{"formula": "an N vacancy with added H near the interface of Si3N4 on the polar faces of GaN", "case": "1.4 Å into the amorphous Si3N4 from interface 2, the N face, (000-1), of GaN against Si3N4", "xc": "HISS", "remark": "one site in one model; shallow levels aren't counted; the passivant doesn't stay bonded at the defect; its depth differs with its charge", "lowest-energy charge state with the Fermi level at the GaN valence band edge [e]": 2, "charge state with the lowest formation energy for EF at the CBM of GaN [e]": 0.00}
{"formula": "Al3 N4 Y1", "sg": "Cm", "case": "Pt replacing Al (Pt_Al), ordered-alloy cell, site 2a, N coordination number 4, mean interatomic distance to these N atoms 1.95 Å", "xc": "DFT (r2SCAN)", "remark": "the spin is unsure", "m_loc(Pt), q = +2, PAW-sphere projection [μB]": 0.26, "m_loc(Pt), q = 0, PAW-sphere projection [μB]": 0.43, "m_loc(Pt), q = -2, PAW-sphere projection [μB]": 0.39}
{"formula": "reaction SiF3-OZr(OH)3 + HF + H3O⁺ (aqueous Si–O cleavage, Zr silicate cluster model)", "case": "associative mechanism, 3 additional explicit waters, preformed etchant complex at 1 mol/L", "xc": "PBE0-D3(BJ)/SMD//B3LYP-D4", "remark": "this method missed its lab check; the metal has fewer neighbors than in many solids, so may react far more easily than its film; the metal may hold too few waters; forms with a further bridge, which can be much lower, were left out", "ΔG‡ at 25 °C (maximum rise in G from the reactants or any prior minimum) [kJ mol⁻¹]": 42.9, "common logarithm of the transition-state theory (TST) rate per bond per second with 1 molar pre-associated etchant at 25 °C": 5.3}
{"formula": "clean ZrN(100) with adsorbed HBr", "case": "coverage 0.73 per nm², reacted: split into Br (on Zr) and H (on Zr), 1 Br-H bond opened", "xc": "rev-vdW-DF2", "remark": "the same calculation in r2SCAN+rVV10 missed its lab check; the program warned about an electronic state", "reactive adsorption energy from the gas (negative if exothermic) [eV]": -2.47}
{"formula": "diamond cubic Si", "sg": "Fd-3m", "case": "Sn on Si's site next to interstitial Co, charge +1, spin 1, about C2v symmetry", "xc": "DD-PBE0 on HSE06 geometries", "spin population summed over all Co atoms [electrons]": 1.60, "spin population summed over all Si atoms [electrons]": 0.41, "spin population summed over all Sn atoms [electrons]": -0.01}
{"formula": "interstitial O near the interface of SiO2 on Si0.5Ge0.5(001) strained to Si", "case": "0.8 Å into the Si0.5Ge0.5 from interface 2, bonded to 2 Si at charge 0, bonded to 2 Si at charge -2", "xc": "DFT (r2SCAN)", "remark": "one site in one model; shallow levels aren't counted; the defect moves or rebonds away from this site", "charge state with the lowest formation energy at every Fermi level in the Si0.5Ge0.5 gap [e]": 0.00}
{"formula": "wurtzite GaN with Mg on 12.5% of the cation sites and Sn on 12.5% of the cation sites", "case": "stress-free, one quasi-random Ga36Mg6Sn6N48 cell", "xc": "r2SCAN+rVV10", "average Bader charge of Ga [e]": 1.66, "average Bader charge of Sn [e]": 2.03, "average Bader charge of Mg [e]": 1.70, "average Bader charge of N [e]": -1.71}
{"formula": "gaseous Ti(CH2Ph)Cl3", "case": "name: (benzyl)trichlorotitanium", "xc": "ωB97M-V//ωB97X-D3(BJ)", "Ti(3d) character of the attached electron's orbital at the anion's equilibrium geometry [%]": 80, "Cl(3p) character of the attached electron's orbital at the anion's equilibrium geometry [%]": 12, "portion of the geometry-optimised anion's extra-electron orbital falling outside the shells occupied in the free atoms [%]": 7, "RMS radius of the excess-electron orbital in the relaxed anion [Å]": 1.2}
{"formula": "clean h-La2O3(0001) surface", "case": "Cl atom (in Cl4Si2; bonded to Si, and to La of the surface; one of 2 alike) of reacted Si2Cl6 (split into Cl4Si2 (on La and O) and 2 × Cl (on La)), adsorbed at a surface density of 0.83 × 10¹⁴ per cm²", "xc": "r2SCAN ΔSCF on r2SCAN+rVV10 geometries", "remark": "its lab check passed, but had no case like this; other products may be lower; a little less sure, as it converged slowly", "binding energy Eb of the chlorine 2p3/2 level with respect to the vacuum level of the surface without adsorbates (calibrated to one measured line) [eV]": 204.22}
{"formula": "TiO2-terminated tetragonal SrTiO3(001), initially clean, with 0.8 HCl nm⁻² adsorbed", "case": "surface area of 1.21 nm² per cell", "xc": "r2SCAN+rVV10", "Q_Bader (mean, before modification) of surface O that ends up bonded to 1 added H [e]": -1.25, "⟨q_Bader⟩ after modification, surface O coordinated by 1 added H [e]": -1.30, "mean length of the intact back bonds to Sr, Ti before the modification (surface O bonded to 1 H of the added atoms) [Å]": 2.309, "mean length of the intact back bonds to Sr, Ti after the modification (surface O bonded to 1 H of the added atoms) [Å]": 2.606}
{"formula": "the reaction Ru(cymene)(chd)* → Ru(cyclo[C(CH(CH2)(CH3))CHCHC(CH3)CHCH])(chd)* + H* on Ru(10-15) precovered with 0.6 cymene per nm²", "case": "1.69 nm² cell, chd: 1,3-cyclohexadiene, cymene: p-cymene", "xc": "harmonic transition-state theory on optB88-vdW//rev-vdW-DF2", "remark": "the same calculation in rev-vdW-DF2 missed its lab check on clean surfaces' barriers; an adsorbate's ring lies on the surface, and has nearly left its metal; it may split as it lands; the search may have missed a lower arrangement of the layer; may be too fast, as any rise to the separated fragments isn't counted", "log₁₀ of the forward rate constant kf (s⁻¹) at 200 °C": 6.3, "log₁₀ of the forward rate constant kf (s⁻¹) at 300 °C": 7.5, "log₁₀ of the forward rate constant kf (s⁻¹) at 400 °C": 8.3}
{"formula": "reactant-side complex (gas-phase protolysis, B(CH3)3 + CH3CH2OH → B(CH3)2(OCH2CH3) + CH4)", "case": "multiplicity = 1", "xc": "r2SCAN-D4//ωB97X-D3(BJ)", "remark": "not checked against measurements", "H(298 K) − ΣH(free reactants, 298 K) [kJ mol⁻¹]": -22.5}
{"formula": "bare WC(0001), ending in W", "case": "ordered monolayer of the amine C18H39N (R-NH2 → RNH2*, R = octadecyl), surface density 4.55 molecules per nm², 1 in each cell", "xc": "BEEF-vdW on rev-vdW-DF2 geometries", "remark": "not checked against measurements", "average reaction energy per adsorbate (uncoated surface and gas as reference, negative = favourable) [eV]": -1.84, "WF of the uncoated surface [eV]": 5.09}
{"formula": "Al(CH3)2Cl* dissociation to Al(CH3)2* + Cl* over Al-precovered, Al-terminated Al3Ti(110) (17.1 adatoms/nm²)", "case": "in-plane cell area 1.4 nm²", "xc": "optB88-vdW//rev-vdW-DF2", "remark": "the same calculation in rev-vdW-DF2 missed its lab check on clean surfaces' barriers; the clean surface's value is doubtful", "transition-state destabilisation relative to the clean surface, both energies referenced to the gas (positive = less stable) [eV]": 0.44}
{"formula": "ordered Hf0.5Zr0.5O2", "sg": "Pc", "case": "N–N complex (N_O–N_O), polar orthorhombic phase, Hf and Zr in alternate (001) planes, charge +3, spin 1/2, on the O site with 2 Hf and 1 Zr at a mean 2.11 Å and the O site with 2 Hf and 2 Zr at a mean 2.19 Å, about C1 symmetry, nucleus: O with 1 Hf at 2.01 Å and 2 Zr at 2.05 to 2.13 Å, 2.89 Å from the atom with the most spin", "xc": "r2SCAN on HSE06 geometries", "net unpaired spin inside the atomic Voronoi polyhedron [electrons]": 0.016}
{"formula": "diamond-cubic Ge", "sg": "Fd-3m", "case": "C on Ge's site next to C on Ge's site, net spin 0 μB at charge -2 and 1 μB at charge -3, in a metastable form at charge -2", "xc": "hybrid DFT (HSE06)", "remark": "the pair isn't bound at some charges; such values missed their lab check", "E_rel (q = -2, from the q = -3 geometry) [eV]": 0.13, "Huang–Rhys factor in charge state -2, starting from the geometry of charge state -3": 7.9, "ħΩ (charge -2, -2/-3 configuration coordinate) [meV]": 17, "E_rel (q = -3, from the q = -2 geometry) [eV]": 0.15, "Huang–Rhys factor in charge state -3, starting from the geometry of charge state -2": 8.3, "ħΩ (charge -3, -2/-3 configuration coordinate) [meV]": 18}
{"formula": "normal spinel MgAl2O4", "case": "W replacing Al (W_Al), chemical potentials referenced to the elemental phases", "xc": "r2SCAN with HSE06 band edges", "remark": "not checked against measurements", "defect formation energy E^f for a mid-gap Fermi level [eV]": 5.53, "q minimizing the formation energy E_f(q) at EF = Eg/2 above the VBM [e]": 1}
{"formula": "zinc-blende BN", "case": "Be–Be complex (Be_B–Be_B), lowest-energy configuration for each charge state", "xc": "hybrid DFT (HSE06)", "remark": "the pair may not be bound; not checked against measurements", "relaxation volume for q = -2, EF at the VBM [Å³]": 5.8, "ΔV_rel (q = -2, EF = EC) [Å³]": 4.7, "lowest (most negative or least positive) strain derivative of the formation energy among defect orientations, (001) biaxial tension, charge state -2, Fermi level at the valence band maximum [meV/%]": -236, "largest (most positive) strain derivative of the formation energy among defect orientations, (001) biaxial tension, charge state -2, Fermi level at the valence band maximum [meV/%]": -212, "dE_f/dε for uniaxial stress ∥ [110] (ε > 0 in tension, q = -2, EF = E_VBM, min. over orientations) [meV/%]": -119, "max. dE_f/dε over orientations (uniaxial stress ∥ [110], tensile ε > 0, q = -2, EF = E_VBM) [meV/%]": -100}
{"formula": "the aqueous cleavage of the Si-N bond of Si(OH)3-NHSi(OH)3 (a cluster model of silicon nitride) by two HF", "case": "3 further explicit waters, etchant at 1 mol/L, its parts already together, associative path", "xc": "r2SCAN-D4/SMD//B3LYP-D4", "remark": "this method missed its lab check; the change with temperature is unreliable; ωB97M-V's Si-N barriers are far below those from measured etch rates", "common logarithm of the transition-state theory (TST) rate per bond per second with 1 molar pre-associated etchant at 80 °C": 7.8}
{"formula": "polar orthorhombic (Pca21) Hf0.5Zr0.5O2 with Sr on 3.12% of the cation sites and W on 3.12% of the cation sites", "case": "stress-free, one quasi-random Hf15Zr15SrWO64 cell, uniform polarization reversal through the tetragonal structure", "xc": "r2SCAN+rVV10", "remark": "this method missed its lab check; probably an upper bound; real films switch at far lower fields", "intrinsic coercive field for forward switching, from the steepest slope of the energy path [MV/cm]": 10.2, "backward-switching intrinsic Ec, from the steepest gradient of the energy–polarization path [MV/cm]": 10.4}
{"formula": "β-Si3N4(0001) surface with 6.0 NH2 and 6.0 NH groups per nm²", "case": "O atom (in C5CrO5; bonded to C; 5.1 Å above the adsorbate-free surface's top heavy atom) of the adsorbed product of the step Cr(CO)6 → Cr(CO)5* + CO, adsorbed at a surface density of 0.67 × 10¹⁴ per cm²", "xc": "PBEsol ΔSCF on r2SCAN+rVV10 geometries", "remark": "not checked against measurements; the product may have lower forms", "EB(O 1s) − EB(O 1s, O bonded to C in Cr(CO)6 gas) [eV]": -3.10}
{"formula": "near-interface V_O for SiO2 on polar 4H-SiC faces, model 3", "case": "0.7 Å into the amorphous SiO2 from interface 1, the Si face, (0001), of 4H-SiC against SiO2, total charge 0, reaction: among the atoms of Si-Si + H2, a step that breaks H-H and forms Si-H and Si-H", "xc": "HISS", "remark": "one path at one site in one model; not checked against measurements", "ΔE = E_final − E_initial [eV]": -2.35}
{"formula": "hydroxylated α-Al2O3(0001) with a bridging OH density of 15.3 nm⁻²", "case": "band of the rock of CH3 bonded to C (mixed with the C-C stretch of CH3 bonded to C; 2 modes per cell) at the reacting site after the step O-H* + Ru(EtCp)2 → O-Ru(EtCp)* + EtCpH, in-plane cell area of 1.4 nm²", "xc": "DFT-PBEsol", "remark": "not checked against measurements; the product may have lower forms", "IR intensity per cell with the field normal to the surface [km/mol]": 1.3}
{"formula": "bare Pd(111)", "case": "surface Pd atom (bonded to 9 Pd, and to Hf of the adsorbate; level with the adsorbate-free surface's top heavy atom; one of 2 alike) beside intact adsorbed Hf(NMe2)4, coverage 0.95 per nm²", "xc": "PBEsol ΔSCF on r2SCAN+rVV10 geometries", "remark": "its lab check passed, but had no case like this", "Pd 3d5/2 BE (vs. EF, one-point calibration to experiment) [eV]": 335.25, "Pd 3d5/2 relative binding energy (substrate line set to zero) [eV]": 0.17}
{"formula": "amorphous ternary oxide containing indium and gallium in a mole ratio of 2 to 1", "case": "In atom (bonded to 5 O at 2.07 to 2.53 Å), non-defective cell, melt-quench realization 4", "xc": "LAK on r2SCAN geometries", "remark": "such values missed their lab check, which had only other elements; a learned potential made the glass", "C_Q (e²qQ/h) of ¹¹⁵In [MHz]": 141}
{"formula": "the reaction Ir(acac)(CO)2* → Ir(CO)2* + acac* on Ir(111) precovered with 5.0 C2H5 per nm²", "case": "1.61 nm² cell, acac: acetylacetonate", "xc": "rev-vdW-DF2", "remark": "DFT didn't follow the whole path", "transition-state Ir–O bond length for the bond being broken [Å]": 2.67, "rigid-slab imaginary frequency at the first-order saddle point, given as a positive number [cm^-1]": 44, "net QTAIM charge on the adsorbate in the transition state [e]": -0.54, "ZPE correction to the forward barrier [eV]": -0.02}
{"formula": "hafnon (HfSiO4)", "case": "Sc replacing Hf (Sc_Hf), overall spin moment 1 μB when the defect charge is 0, 0 μB when it is -1", "xc": "HISS", "remark": "the same atoms are lower as another defect; such values missed their lab check", "vertical emission energy for radiative capture of an electron by the defect in charge state 0 [eV]": 5.64, "E_abs for hole photoemission to the valence band from q = 0 (vertical) [eV]": 2.57}
{"formula": "TaCl5(ads) on Al3Ta(110) (Al-term., 3.6 CH3CH(CH2)CH3/nm² preadsorbed)", "case": "in-plane cell area 1.4 nm²", "xc": "rev-vdW-DF2", "remark": "a rough estimate, and no saddle; the path's top lies elsewhere", "energy cost of forcing the molecule through the layer, with respect to the gas [eV]": 0.70}
{"formula": "In-Ga-Zn oxide (amorphous, 1:2:1 metal atomic ratio)", "case": "Ga atom (bonded to 5 O; 2.52 Å from the defect) at interstitial H (charge -1; as a hydroxyl; nearest metals Ga at 2.5 Å, Ga at 2.5 Å, Ga at 2.8 Å, In at 2.8 Å and In at 3.0 Å)", "xc": "HSE06 on r2SCAN geometries", "remark": "such values missed their lab check; a learned potential made the glass; it may ionize in a larger cell; metals trap two of the electrons, and in HSE06 such forms are almost never as stable as charge +1; includes a lasting rearrangement of the glass", "⁷¹Ga NMR quadrupolar coupling parameter C_Q [MHz]": 24.0}
{"formula": "Hf2Si2O5N2 (amorphous)", "case": "reaction Hf-N + H2 → Hf-H + H-N of one molecule with one Hf-N bond, activated complex formed at one 2.41 Å bond taken as typical, where the attacked hafnium bonds to 5 O and 3 N and the departing nitrogen to 2 Si and 2 Hf, making angles of 90°, 97° and 129° with the bond", "xc": "r2SCAN+rVV10", "remark": "a learned potential made the glass; other bonds change too; the attacked bond doesn't fully break; the product is barely a minimum", "attacked-Hf Bader charge [e]": 2.53, "leaving N Bader charge [e]": -2.04, "Bader effective charge of the attacking H atom from the molecule [e]": -0.41, "Bader effective charge of the H atom that undergoes transfer [e]": 0.30}
{"formula": "m-Hf0.5Zr0.5O2 (-111) slab in vacuum (P21/c, 6 cation layers)", "case": "Hf and Zr alternating by plane, bare surfaces, substitutional In on Hf (2) and O vacancies (1) per 44 Å² cell, dopants in the middle of the film", "xc": "r2SCAN+rVV10", "remark": "not checked against measurements", "average change in bond vectors upon doping, cation layer 1 counted inward from the surface, mean over both sides [Å]": 0.02, "average change in bond vectors upon doping, cation layer 2 counted inward from the surface, mean over both sides [Å]": 0.04, "average change in bond vectors upon doping, cation layer 3 counted inward from the surface, mean over both sides [Å]": 0.24}
{"formula": "a-InGaZnO4 at a low density of 5.24 g/cm³", "case": "mean spectrum of 8 random O atoms, sample 6, generated by quenching, no defect introduced, smeared by 1 eV, energy axis anchored to the peak position measured for ZnO", "xc": "r2SCAN with half a core hole", "remark": "such values missed their lab check; a learned potential made the glass", "E_onset (O K-edge, σ = 0.25 Mb) [eV]": 532.13, "centre of gravity of the oxygen K-edge X-ray absorption spectrum over 528–548 eV [eV]": 538.84, "photon energy hν of the single maximum in the O K-edge photoabsorption cross-section [eV]": 536.8}